Relaxed structures from a DFT study of these cases:
- a Zn vacancy with added H near the interface of amorphous Al2O3 on ZnO(11-20)
- a Zn vacancy near the interface of amorphous Al2O3 on ZnO(11-20)

They can include metastable forms and reference structures, such as a clean host or a free molecule. Learned potentials proposed many of the starting structures, and made any amorphous part.

A periodic cell (Al50O139Zn63, charge +1, net moment 1 μB), relaxed in r2SCAN:
252
Lattice="11.2082 0 0 0 10.4233 0 0 0 24.4161" pbc="T T T"
Zn 7.526 2.695 0.259
O 3.923 7.166 0.512
O 9.626 1.738 0.58
Zn 3.804 5.165 0.613
O 7.533 10.057 0.625
Zn 9.523 10.204 0.595
O 7.529 4.604 0.709
O 3.755 2.088 0.841
Zn 1.834 2.622 0.782
O 1.842 4.629 0.754
O 9.446 7.292 0.847
Zn 1.976 7.924 0.78
Zn 7.611 7.945 0.842
O 1.968 9.824 0.802
Zn 3.715 0.083 0.939
Zn 9.28 5.263 0.936
O 6.683 2.085 2.196
Zn 6.685 0.133 2.326
Zn 10.297 2.524 2.251
O 4.699 4.652 2.281
Zn 6.606 5.201 2.255
Zn 4.792 7.808 2.258
O 4.836 9.795 2.347
Zn 0.987 10.407 2.338
O 0.988 1.969 2.369
Zn 4.843 2.686 2.398
O 10.367 4.522 2.37
O 1.087 7.181 2.42
O 6.647 7.199 2.361
Zn 10.446 7.821 2.446
O 10.337 9.776 2.355
Zn 0.994 5.229 2.463
O 3.849 1.958 3.929
O 9.415 1.957 3.915
Zn 7.556 2.619 3.867
O 7.536 4.593 3.923
Zn 3.828 5.226 3.94
O 3.867 7.203 3.9
O 7.55 9.784 3.934
Zn 1.975 2.568 3.96
O 1.981 4.546 3.991
Zn 9.409 5.166 3.988
O 9.436 7.148 3.997
Zn 2.003 7.831 4.018
Zn 7.572 7.798 3.982
O 1.968 9.799 3.97
Zn 3.843 10.4 3.957
Zn 9.417 10.406 3.965
O 6.645 1.936 5.508
Zn 10.363 2.558 5.531
O 4.768 4.541 5.524
O 1.019 1.932 5.557
Zn 4.776 2.562 5.558
O 10.379 4.534 5.579
Zn 1.034 5.162 5.603
Zn 6.63 5.178 5.55
O 1.037 7.14 5.593
O 6.646 7.159 5.605
Zn 4.782 7.789 5.554
Zn 10.379 7.767 5.605
O 10.343 9.748 5.589
O 4.766 9.761 5.561
Zn 1.006 10.383 5.572
Zn 6.635 10.379 5.577
O 3.833 1.882 7.147
O 9.441 1.9 7.15
Zn 7.577 2.531 7.133
O 7.599 4.507 7.128
O 3.845 7.117 7.149
Zn 1.972 2.524 7.165
O 1.977 4.498 7.196
Zn 3.838 5.146 7.155
Zn 9.457 5.136 7.21
O 9.45 7.118 7.219
Zn 1.984 7.747 7.207
Zn 7.587 7.755 7.226
O 1.937 9.723 7.17
O 7.554 9.73 7.208
Zn 3.819 10.324 7.214
Zn 9.418 10.352 7.223
Zn 4.823 2.494 8.723
O 4.843 4.503 8.69
Zn 6.674 5.129 8.743
O 4.825 9.596 8.662
O 6.678 1.843 8.76
O 1.02 1.865 8.769
Zn 10.363 2.488 8.77
O 10.385 4.464 8.816
Zn 1.044 5.114 8.819
O 1.06 7.084 8.82
Zn 4.785 7.69 8.805
Zn 10.421 7.741 8.813
Zn 0.993 10.302 8.789
O 6.69 7.104 8.872
O 10.276 9.709 8.879
Zn 6.586 10.295 8.858
Zn 2.042 2.504 10.284
O 7.636 4.439 10.305
O 3.91 6.867 10.346
O 9.444 1.782 10.393
O 3.927 2.408 10.402
Zn 7.585 2.462 10.36
O 1.921 4.52 10.448
Zn 3.884 4.812 10.389
O 9.502 7.065 10.431
Zn 2.149 7.712 10.359
O 1.777 9.566 10.357
Zn 9.498 5.067 10.463
Zn 7.633 7.709 10.474
O 7.405 9.669 10.557
Zn 9.327 10.217 10.556
Zn 0.955 10.289 11.842
Zn 10.468 2.414 11.898
Zn 4.861 7.434 11.946
O 1.148 1.8 11.956
Zn 6.817 5.034 11.989
Zn 10.478 7.6 12.046
O 6.729 1.765 12.084
Zn 4.844 2.406 12.058
O 10.516 4.365 12.065
O 4.953 4.481 12.114
O 4.218 9.309 12.058
Zn 1.148 5.146 12.163
O 1.255 7.2 12.221
O 10.388 9.586 12.198
O 6.743 7.03 12.254
Zn 6.528 10.161 12.341
O 8.046 4.109 13.117
O 3.153 9.315 13.129
O 9.255 6.523 13.232
O 2.483 4.186 13.293
O 8.008 9.27 13.29
O 9.325 1.534 13.414
O 3.583 1.654 13.394
Al 7.759 2.432 13.404
Al 2.037 2.482 13.361
O 3.806 6.678 13.429
Al 2.396 7.681 13.51
Al 9.688 4.831 13.646
Al 4.049 4.935 13.598
Al 7.861 7.544 13.587
Al 9.6 9.954 13.903
Al 3.871 0.156 14.225
O 0.281 5.539 14.34
O 5.564 10.189 14.309
O 0.665 2.861 14.369
O 11.189 0.292 14.561
O 6.868 2.021 14.847
Al 10.44 1.978 14.823
O 10.031 8.381 14.827
O 4.913 4.14 14.893
O 1.464 8.192 14.961
O 9.581 3.711 15.071
Al 0.018 7.087 15.104
Al 6.869 0.291 15.369
Al 1.32 4.31 15.366
O 7.575 7.356 15.352
O 8.623 10.403 15.533
O 2.675 0.252 15.6
O 2.771 5.523 15.708
Al 1.04 9.866 15.672
Al 6.2 3.235 15.96
O 2.468 2.999 16.072
Al 3.8 4.127 16.326
O 6.885 4.886 16.259
O 5.001 7.735 16.317
Al 9.055 7.839 16.259
Al 6.357 6.566 16.433
O 10.199 1.832 16.592
O 10.388 6.706 16.611
Al 9.973 3.585 16.797
O 4.728 2.637 16.948
O 0.344 4.397 16.89
O 6.343 0.076 17.027
Al 3.209 1.56 16.953
Al 3.476 6.728 16.979
Al 9.516 0.218 17.101
O 11.197 9.768 17.182
O 7.327 2.774 17.359
O 4.567 5.366 17.494
O 1.767 6.834 17.714
O 8.8 8.817 17.687
Al 5.056 9.12 17.658
O 3.933 0.051 17.856
Al 7.442 4.606 17.932
Al 0.209 5.923 17.983
O 7.225 6.623 18.013
Al 7.038 1.277 18.216
O 9.211 4.472 18.155
O 3.926 7.876 18.426
O 2.154 1.57 18.471
O 8.693 0.758 18.607
Al 11.139 9.033 18.847
O 2.809 4.141 18.898
Al 7.645 8.125 18.874
Al 1.339 3.055 19.116
Al 4.523 4.524 19.083
O 10.713 7.312 19.118
O 6.192 9.143 19.137
Al 2.852 0.125 19.236
O 6.28 4.194 19.245
Al 2.398 7.647 19.156
O 10.874 2.404 19.347
O 1.663 9.231 19.313
O 0.42 4.765 19.415
Al 9.99 3.972 19.749
O 6.305 1.492 19.908
Al 9.7 1.276 20.087
O 10.412 9.963 20.164
O 8.663 2.798 20.309
Al 6.989 3.15 20.528
O 2.194 6.643 20.496
O 8.184 7.759 20.501
Al 5.759 10.277 20.461
Al 9.822 6.978 20.642
Al 2.321 4.807 20.693
O 3.952 10.301 20.668
O 4.194 4.745 20.818
O 1.763 3.042 20.89
O 9.497 5.251 20.913
O 6.888 4.396 21.814
O 11.044 7.683 21.762
O 6.66 9.664 21.85
Al 10.881 9.907 21.947
O 1.388 0.153 22.015
O 10.134 1.163 21.96
Al 5.296 5.091 22.131
O 5.466 6.853 22.145
Al 1.607 7.111 22.147
Al 7.111 7.797 22.123
Al 1.643 1.958 22.215
Al 3.147 10.115 22.348
O 1.813 5.285 22.377
Al 8.658 4.952 22.506
O 2.94 8.278 22.534
O 3.303 1.574 22.718
O 8.482 6.8 22.785
O 8.785 3.305 23.105
Al 10.106 2.251 23.366
Al 4.579 7.925 23.412
O 10.145 9.234 23.445
O 0.661 2.729 23.506
O 4.627 4.174 23.516
O 6.122 1.577 23.634
O 10.289 5.333 23.605
Al 10.206 7.38 23.565
O 4.514 9.812 23.589
Al 6.355 10.167 23.622
Al 4.549 2.397 23.678
Al 0.83 5.119 23.787
O 6.389 8.252 23.813
O 0.859 7.011 23.913

A periodic cell (Al50O139Zn63, charge +1, net moment 1 μB), relaxed in r2SCAN:
252
Lattice="11.2082 0 0 0 10.4233 0 0 0 24.4161" pbc="T T T"
Zn 7.547 2.643 0.275
O 3.95 7.162 0.518
O 9.655 1.739 0.584
Zn 3.836 5.162 0.612
O 7.564 10.054 0.601
Zn 9.557 10.199 0.579
O 3.791 2.083 0.844
Zn 1.872 2.617 0.782
O 7.579 4.539 0.809
O 1.877 4.62 0.755
O 9.473 7.271 0.841
Zn 1.997 7.915 0.761
Zn 7.643 7.938 0.823
O 2.001 9.813 0.816
Zn 3.747 0.076 0.922
Zn 9.323 5.243 0.92
O 6.718 2.079 2.202
Zn 10.342 2.53 2.247
Zn 6.72 0.124 2.306
O 4.73 4.66 2.293
Zn 6.625 5.226 2.292
Zn 4.819 7.815 2.26
O 4.868 9.803 2.34
O 10.375 9.779 2.339
Zn 1.024 10.409 2.347
O 1.031 1.973 2.376
Zn 4.879 2.69 2.395
O 10.408 4.529 2.37
O 1.126 7.191 2.426
O 6.68 7.21 2.36
Zn 10.48 7.822 2.429
Zn 1.037 5.239 2.457
O 3.898 1.981 3.941
O 9.465 1.976 3.916
Zn 7.605 2.63 3.859
O 7.58 4.607 3.93
O 3.911 7.221 3.918
O 7.6 9.803 3.911
Zn 9.467 -0.001 3.951
Zn 2.022 2.587 3.962
O 2.018 4.567 3.996
Zn 3.864 5.246 3.959
Zn 9.458 5.183 3.989
O 9.478 7.162 3.993
Zn 2.045 7.849 4.02
Zn 7.614 7.82 3.978
O 2.019 9.817 3.97
Zn 3.893 10.42 3.957
O 6.7 1.967 5.5
Zn 10.424 2.583 5.528
O 1.081 1.961 5.569
Zn 4.833 2.597 5.563
O 4.811 4.579 5.553
O 10.421 4.561 5.58
Zn 1.078 5.195 5.612
Zn 6.675 5.214 5.559
O 1.091 7.174 5.61
O 6.689 7.188 5.6
Zn 4.822 7.818 5.58
Zn 10.427 7.793 5.597
O 4.819 9.792 5.561
O 10.413 9.774 5.562
Zn 1.073 10.411 5.579
Zn 6.687 10.408 5.552
O 9.507 1.934 7.148
Zn 7.644 2.566 7.121
O 7.633 4.544 7.136
O 3.908 1.946 7.163
Zn 2.042 2.569 7.174
O 2.027 4.543 7.198
Zn 3.886 5.188 7.191
Zn 9.501 5.166 7.22
O 9.495 7.146 7.206
O 3.902 7.158 7.195
Zn 2.038 7.787 7.232
Zn 7.63 7.788 7.228
O 2.021 9.765 7.17
O 7.637 9.762 7.156
Zn 3.896 10.386 7.222
Zn 9.496 10.383 7.201
O 6.739 1.913 8.741
O 4.916 9.684 8.669
O 1.109 1.925 8.783
Zn 4.874 2.549 8.772
Zn 10.444 2.524 8.773
O 10.439 4.5 8.815
O 4.841 4.559 8.779
Zn 1.101 5.13 8.84
Zn 6.699 5.16 8.756
O 1.121 7.103 8.838
O 6.709 7.13 8.85
Zn 10.473 7.753 8.806
O 10.415 9.73 8.813
Zn 1.088 10.374 8.788
Zn 6.692 10.36 8.8
Zn 4.83 7.787 8.854
Zn 7.678 2.527 10.341
O 7.656 4.502 10.318
O 9.526 1.813 10.372
O 3.995 2.226 10.407
Zn 2.127 2.526 10.35
O 9.539 7.075 10.395
Zn 2.12 7.738 10.434
O 1.767 9.603 10.368
O 7.655 9.668 10.37
O 2.019 4.547 10.453
Zn 3.929 5.067 10.466
Zn 9.53 5.084 10.476
O 3.969 7.101 10.473
Zn 7.664 7.691 10.47
Zn 9.539 10.243 10.525
Zn 10.544 2.378 11.927
O 1.217 1.801 11.977
O 6.801 1.835 12.014
Zn 6.797 5.086 12.017
Zn 6.787 10.244 12.029
Zn 4.877 2.435 12.09
O 10.515 4.345 12.055
O 4.919 4.529 12.122
Zn 10.459 7.603 12.053
Zn 4.855 7.787 12.127
Zn 1.135 10.228 12.077
Zn 1.14 5.114 12.173
O 1.194 7.136 12.203
O 6.734 7.082 12.234
O 10.437 9.588 12.201
O 5.005 9.705 12.484
O 8.022 4.122 13.124
O 9.219 6.513 13.185
O 2.537 9.411 13.181
O 2.47 4.199 13.325
O 7.984 9.322 13.292
O 9.335 1.527 13.4
O 3.636 1.651 13.39
Al 7.779 2.433 13.398
Al 2.087 2.465 13.428
O 3.735 6.786 13.419
Al 2.257 7.736 13.541
Al 9.673 4.825 13.637
Al 4.009 5.029 13.624
Al 7.855 7.574 13.579
Al 9.601 9.942 13.908
Al 3.809 10.405 13.936
O 0.643 2.847 14.344
O 0.223 5.516 14.342
O 11.156 0.258 14.584
O 5.359 9.99 14.673
O 6.812 1.945 14.78
Al 10.44 1.949 14.823
O 9.959 8.332 14.817
O 4.922 4.168 14.856
O 9.553 3.682 15.056
Al 11.157 7.044 15.142
O 1.386 8.082 15.093
Al 1.316 4.301 15.331
O 7.538 7.338 15.334
Al 6.847 0.226 15.363
O 8.613 10.393 15.536
O 2.64 0.256 15.562
O 2.784 5.508 15.67
Al 1.065 9.83 15.65
Al 6.188 3.189 15.914
O 2.471 2.986 15.997
O 6.892 4.838 16.234
Al 3.806 4.1 16.285
O 4.994 7.668 16.316
Al 9.002 7.81 16.271
Al 6.342 6.51 16.416
O 10.204 1.822 16.592
O 10.314 6.655 16.636
Al 3.207 1.495 16.844
Al 9.976 3.571 16.773
O 4.72 2.609 16.891
O 0.348 4.383 16.868
Al 3.469 6.702 16.96
O 6.38 0.028 17.05
Al 9.527 0.202 17.088
O 11.182 9.746 17.181
O 7.322 2.727 17.319
O 4.562 5.328 17.476
Al 5.055 9.086 17.613
O 1.764 6.784 17.715
O 8.779 8.791 17.699
O 3.949 0.023 17.82
Al 7.442 4.552 17.901
Al 0.205 5.897 17.973
O 7.231 6.575 17.992
Al 7.055 1.243 18.201
O 9.206 4.419 18.151
O 2.166 1.551 18.417
O 3.912 7.857 18.405
O 8.713 0.742 18.607
Al 11.142 9.027 18.839
O 2.807 4.119 18.892
Al 7.628 8.078 18.868
Al 1.354 3.016 19.093
Al 4.524 4.486 19.056
O 10.731 7.301 19.114
Al 2.39 7.626 19.138
O 6.174 9.084 19.135
Al 2.864 0.109 19.184
O 6.283 4.149 19.223
O 1.666 9.218 19.306
O 10.889 2.372 19.358
O 0.42 4.738 19.404
Al 10 3.938 19.735
O 6.319 1.457 19.897
Al 9.708 1.252 20.082
O 10.42 9.941 20.183
O 8.674 2.773 20.325
Al 5.757 10.241 20.433
Al 6.992 3.114 20.506
O 2.202 6.626 20.489
O 8.187 7.718 20.5
Al 9.839 6.954 20.619
O 3.949 10.291 20.648
Al 2.326 4.786 20.666
O 4.205 4.72 20.798
O 1.775 3.016 20.877
O 9.508 5.228 20.895
O 6.896 4.37 21.795
O 11.047 7.624 21.771
O 6.662 9.639 21.834
O 1.399 0.145 22.037
O 10.146 1.16 21.977
Al 10.894 9.912 21.953
Al 5.303 5.072 22.107
O 5.476 6.832 22.146
Al 1.624 7.082 22.137
Al 7.121 7.771 22.111
Al 1.661 1.951 22.211
Al 3.16 10.101 22.325
O 1.84 5.258 22.366
Al 8.66 4.932 22.465
O 2.95 8.261 22.535
O 3.32 1.567 22.722
O 8.473 6.759 22.801
O 8.788 3.31 23.13
Al 10.125 2.261 23.366
Al 4.592 7.912 23.405
O 10.169 9.209 23.44
O 0.682 2.747 23.506
O 4.658 4.167 23.517
Al 10.233 7.349 23.549
O 6.143 1.562 23.636
O 10.315 5.308 23.6
O 4.529 9.801 23.575
Al 6.372 10.149 23.601
Al 4.572 2.389 23.67
Al 0.859 5.079 23.774
O 6.406 8.24 23.81
O 0.886 6.98 23.916

A periodic cell (Al50O139Zn63, charge +2), relaxed in r2SCAN:
252
Lattice="11.2082 0 0 0 10.4233 0 0 0 24.4161" pbc="T T T"
Zn 7.515 2.675 0.273
O 3.933 7.175 0.528
O 9.664 1.752 0.599
Zn 3.822 5.174 0.608
O 7.56 10.059 0.6
Zn 9.55 10.214 0.581
Zn 1.865 2.63 0.8
O 1.868 4.627 0.765
O 7.565 4.566 0.792
O 9.463 7.276 0.849
Zn 1.979 7.914 0.754
Zn 7.633 7.936 0.806
Zn 3.746 0.085 0.922
O 3.78 2.091 0.858
Zn 9.316 5.248 0.924
O 2.002 9.809 0.859
O 6.715 2.086 2.218
Zn 4.819 7.823 2.248
Zn 6.725 0.131 2.299
Zn 10.341 2.542 2.258
O 4.731 4.669 2.291
Zn 6.627 5.231 2.287
O 4.871 9.812 2.346
O 10.376 9.787 2.347
O 1.031 1.979 2.401
Zn 4.876 2.7 2.396
O 10.408 4.537 2.38
O 1.121 7.201 2.441
O 6.679 7.217 2.364
Zn 10.475 7.828 2.423
Zn 1.021 10.419 2.371
Zn 1.036 5.248 2.461
O 9.475 1.983 3.938
Zn 7.615 2.64 3.862
O 7.588 4.617 3.933
O 3.916 7.231 3.918
O 7.613 9.809 3.908
Zn 3.904 0.005 3.955
Zn 9.478 0.007 3.958
O 3.903 1.988 3.952
Zn 2.028 2.596 3.981
O 2.026 4.576 4.003
Zn 9.466 5.19 3.994
Zn 3.872 5.254 3.951
O 9.488 7.172 4.003
Zn 7.625 7.824 3.969
Zn 2.051 7.855 4.021
O 2.029 9.826 3.992
O 6.718 1.973 5.514
Zn 10.442 2.588 5.544
O 4.829 4.583 5.538
Zn 6.712 10.414 5.548
O 1.101 1.969 5.603
Zn 4.851 2.602 5.563
O 10.441 4.566 5.583
Zn 1.096 5.196 5.622
Zn 6.694 5.216 5.561
O 1.108 7.178 5.618
O 6.707 7.192 5.598
Zn 4.844 7.823 5.565
Zn 10.444 7.798 5.599
O 4.844 9.798 5.552
O 10.44 9.781 5.564
Zn 1.097 10.419 5.606
Zn 7.676 2.564 7.132
O 7.665 4.542 7.129
O 7.682 9.761 7.131
O 3.929 1.934 7.158
O 9.54 1.934 7.172
Zn 2.066 2.564 7.219
O 2.051 4.541 7.206
Zn 3.91 5.191 7.176
Zn 9.53 5.165 7.228
O 9.522 7.146 7.21
O 3.92 7.161 7.172
Zn 2.059 7.782 7.238
Zn 7.656 7.786 7.225
O 2.055 9.764 7.19
Zn 3.932 10.376 7.221
Zn 9.536 10.382 7.212
O 4.967 9.664 8.641
O 6.777 1.892 8.748
O 4.889 4.544 8.725
O 1.157 1.91 8.833
Zn 4.916 2.527 8.755
Zn 10.493 2.51 8.801
O 10.473 4.487 8.809
Zn 6.734 5.155 8.755
O 1.147 7.092 8.835
O 6.74 7.124 8.84
Zn 4.849 7.774 8.842
Zn 10.504 7.751 8.813
O 10.471 9.726 8.803
Zn 6.736 10.333 8.786
Zn 1.15 10.355 8.838
Zn 1.13 5.118 8.858
O 7.702 4.469 10.294
O 7.763 9.653 10.305
O 9.605 1.807 10.411
O 4.01 2.312 10.383
Zn 7.746 2.492 10.35
Zn 3.935 4.968 10.412
O 3.958 7.008 10.396
O 9.588 7.05 10.392
O 1.808 9.588 10.414
Zn 2.132 2.472 10.467
O 2.016 4.506 10.465
Zn 9.574 5.059 10.486
Zn 2.134 7.723 10.454
Zn 7.717 7.681 10.458
Zn 9.627 10.235 10.537
O 6.83 1.805 11.996
Zn 4.92 2.45 12.049
Zn 10.636 2.351 11.999
Zn 6.834 5.066 11.984
Zn 4.873 7.709 12.013
O 5.045 9.626 12.039
Zn 6.848 10.204 11.958
O 1.304 1.768 12.118
O 10.541 4.325 12.061
O 4.953 4.518 12.081
Zn 10.496 7.585 12.065
Zn 1.192 10.211 12.136
Zn 1.174 5.077 12.207
O 6.76 7.046 12.184
O 1.233 7.114 12.226
O 10.488 9.569 12.211
O 8.034 4.103 13.105
O 9.229 6.496 13.172
O 8.028 9.273 13.204
O 2.643 9.393 13.194
O 3.744 1.585 13.35
O 9.329 1.515 13.4
Al 7.777 2.417 13.399
O 2.495 4.16 13.355
O 3.77 6.767 13.389
Al 4.135 10.292 13.452
Al 9.677 4.81 13.632
Al 4.037 5.013 13.561
Al 7.853 7.546 13.558
Al 2.3 7.735 13.573
Al 2.2 2.396 13.696
Al 9.584 9.926 13.905
O 0.205 5.519 14.338
O 0.6 2.852 14.354
O 5.443 9.964 14.545
O 11.109 0.239 14.605
Al 10.411 1.926 14.84
O 6.791 1.973 14.782
O 4.919 4.204 14.843
O 9.922 8.317 14.827
O 9.532 3.688 15.064
Al 11.136 7.049 15.141
O 1.359 8.09 15.083
Al 1.283 4.334 15.301
O 7.506 7.31 15.307
Al 6.795 0.248 15.366
O 8.559 10.384 15.506
O 2.429 0.326 15.748
O 2.726 5.526 15.705
Al 0.982 9.818 15.714
O 2.521 2.953 15.771
Al 6.162 3.207 15.912
Al 3.785 4.143 16.246
O 6.873 4.841 16.234
O 4.962 7.693 16.321
Al 8.956 7.775 16.271
Al 6.296 6.511 16.406
O 10.138 1.807 16.602
O 10.29 6.633 16.632
Al 9.965 3.563 16.78
Al 3.17 1.489 16.863
O 4.658 2.66 16.903
O 0.358 4.354 16.871
Al 3.432 6.731 16.976
O 6.333 0.051 17.051
Al 9.447 0.171 17.087
O 11.088 9.721 17.212
O 7.256 2.729 17.337
O 4.544 5.356 17.459
Al 5.021 9.109 17.614
O 1.724 6.815 17.729
O 8.693 8.787 17.669
O 3.941 0.06 17.861
Al 7.413 4.57 17.903
Al 0.18 5.907 17.977
O 7.2 6.572 17.983
O 9.178 4.409 18.145
Al 7.008 1.243 18.219
O 2.152 1.606 18.436
O 3.876 7.881 18.41
O 8.666 0.736 18.618
O 2.771 4.16 18.881
Al 7.58 8.075 18.868
Al 11.105 9.039 18.869
Al 4.497 4.501 19.038
Al 1.316 3.051 19.109
O 10.685 7.314 19.12
O 6.139 9.097 19.138
Al 2.828 0.145 19.2
O 6.255 4.167 19.225
Al 2.356 7.655 19.15
O 1.631 9.25 19.319
O 10.858 2.381 19.374
O 0.375 4.752 19.4
Al 9.96 3.945 19.74
O 6.276 1.47 19.91
Al 9.671 1.261 20.086
O 10.379 9.951 20.21
O 8.636 2.776 20.332
Al 5.718 10.25 20.439
Al 6.954 3.126 20.506
O 2.173 6.646 20.498
O 8.146 7.717 20.5
Al 9.802 6.956 20.627
Al 2.323 4.81 20.675
O 3.913 10.307 20.664
O 4.187 4.732 20.788
O 1.755 3.049 20.884
O 9.467 5.23 20.903
O 6.867 4.378 21.802
O 11.017 7.606 21.783
O 6.633 9.649 21.838
O 10.127 1.188 21.993
Al 10.869 9.946 21.971
O 1.372 0.174 22.056
Al 5.276 5.085 22.105
Al 7.093 7.782 22.11
Al 1.641 1.982 22.218
O 5.446 6.845 22.153
Al 1.595 7.089 22.151
Al 3.131 10.118 22.334
O 1.839 5.272 22.38
Al 8.621 4.942 22.475
O 2.915 8.278 22.556
O 3.293 1.586 22.738
O 8.448 6.773 22.811
O 8.751 3.313 23.141
Al 10.109 2.286 23.38
Al 4.567 7.925 23.408
O 0.665 2.799 23.514
O 4.635 4.178 23.518
Al 10.217 7.351 23.548
O 10.163 9.216 23.452
O 10.293 5.305 23.601
O 4.506 9.816 23.582
Al 6.354 10.16 23.603
O 6.122 1.572 23.654
Al 4.553 2.402 23.677
Al 0.839 5.052 23.77
O 6.379 8.253 23.817
O 0.862 6.973 23.932
